{"compound": "barium silver gold antimonide Ba2AgAuSb2", "space_group": "#187", "method": "HSE06 hybrid DFT", "density of states within about 0.4 eV of the Fermi level [states/eV per atom]": 0.040}